{"compound": "CrB-type ScSi", "space_group": "Cmcm", "system": "calcium-for-scandium substitution, 1 out of 14", "method": "r2SCAN+rVV10", "average DOS within approximately ±0.4 eV of the Fermi level [states/eV per atom]": 0.486}
{"compound": "cubic GaN", "system": "bismuth-for-gallium substitution, 1 out of 27", "method": "hybrid DFT (HSE06)", "computed largest energy gap near the Fermi level [eV]": 1.367, "computed electronic gap between occupied and empty levels [eV]": 1.074, "experiment": "undoped GaN (cubic, F-43m): band gap = 3.3 eV"}
{"compound": "VEuO₄", "system": "slab model of the (001) surface, thickness ≈ 11 Å, S substituted for the outermost O", "method": "HSEsol", "remark": "doubtful: the k-mesh, or the interpolation on it, may be too coarse", "magnetic moment [μ_B/atom]": 1.12}
{"compound": "HgNa₂K₂As₂", "space_group": "R-3m", "method": "DFT-PBEsol", "volume [Å3/atom]": 32.8}
{"compound": "SnPtS2Se2", "space_group": "Cm", "system": "sheet, 2 layers", "method": "HSE06+D3", "remark": "doubtful", "ionization potential (IP) [eV]": 5.66}
{"compound": "Ga₃Ru₂Ca", "space_group": "Cmcm", "system": "palladium-for-ruthenium substitution, 1 out of 8", "method": "PBEsol+DMFT", "largest lasting magnetic moment of any d shell in the paramagnetic regime [μ_B]": 0.111, "maximum short-time (τ = 0) d-shell moment [μ_B]": 1.453}
{"compound": "(0 1 0)-oriented ZnCd₄S₄Se surface", "space_group": "Imm2", "system": "film 6.1 angstroms in thickness", "method": "r2SCAN+D3(BJ)", "surface formation energy [J/m2]": 0.60}
{"compound": "MgLaNi2As2", "space_group": "P-3m1", "system": "(10-10) surface, 10.7 Å film", "method": "DFT (LDA)", "remark": "doubtful: it includes the strain energy of another functional's geometry", "surface formation energy [J/m2]": 1.65}
{"compound": "(10-10)-oriented Cu₄AgNi surface", "space_group": "P-3m1", "system": "film 4.5 angstroms in thickness", "method": "SevenNet-l3i5 (machine-learned potential)", "surface formation energy [J/m2]": 1.26}
{"compound": "Sb₂SnTe₃Se₂", "space_group": "P1", "method": "rev-vdW-DF2", "volume [Å3/atom]": 34.6}
{"compound": "(0 0 1)-oriented PbCaBa surface", "space_group": "P4/nmm", "system": "film 8.4 angstroms in thickness", "method": "r2SCAN+rVV10", "remark": "doubtful: it includes the strain energy of another functional's geometry", "surface formation energy [J/m2]": 0.46}
{"compound": "alpha-ZrI₂", "system": "two-dimensional (2D) nanosheet, 4-layer slab", "method": "HSE06+D3", "CBM depth below vacuum [eV]": 3.61}
{"compound": "AcScTeO6", "space_group": "P312", "system": "(11-20) surface, 10.7 Å film", "method": "r2SCAN+rVV10", "surface formation energy [J/m2]": 1.46}
{"compound": "beta-Nb₂C", "system": "strontium-for-niobium substitution, 1 out of 18", "method": "DFT (r2SCAN)", "lattice parameter a [Å]": 5.487, "lattice constant c [Å]": 5.005, "doped-site bond distance d_avg, averaged over the 3 nearest neighbours [Å]": 2.469, "ΔV/V (per-atom volumes) [%]": 3.162}
{"compound": "WMoC2", "space_group": "Imm2", "system": "Se substituting for C (next to 4 Mo and 2 W), 1 in 16", "method": "SOGGA", "remark": "doubtful: it includes the strain energy of another functional's geometry", "substitution energy E_sub [eV]": 2.64}
{"compound": "Sb₂Se₂Te", "space_group": "R3m", "system": "sulfur-for-tellurium substitution, 1 out of 7", "method": "r2SCAN+D3(BJ)", "lattice parameter a [Å]": 4.092, "lattice constant c [Å]": 29.59, "doped-site bond distance d_avg, averaged over the 3 nearest neighbours [Å]": 2.657, "ΔV/V (per-atom volumes) [%]": -0.874}